1. tetragonal Ca-Mg-La compound CaMgLa2 (No. 99), (110) surface plane, 10.4 Å slab: PBEsol workfunction 2.9 eV
2. cubic potassium manganese hydride K2MnH6 (No. 225): r²SCAN+SOC net spin moment 0.3 μ_B/atom
3. AuAsTe4 (C2/m): MGGAC computed Eg 0.0 eV
4. trigonal Hf3S4Te2 (No. 164), neutral V(Te), vs. pure elements, 36 atoms/cell: r²SCAN+D3(BJ) formation enthalpy 3.1 eV
5. AsOF (P21), neutral H interstitial, 36-atom cell, from the pure elements: HSE06+D3(BJ) (remark: doubtful: it includes the strain energy of another functional's geometry) formation enthalpy 1.0 eV
6. orthorhombic Co-Ni compound Co3Ni (No. 59), (100) surface plane, 4.0 Å slab: HSE12s workfunction 4.3 eV
7. Sn5S6 (C2/m): r²SCAN+rVV10 computed Eg 0.2 eV
8. cubic titanium phosphide Ti4P3 (No. 220), neutral N(i), 28 atoms per supercell: r2SCAN maximum displacement of a host atom from its unrelaxed position 0.627 Å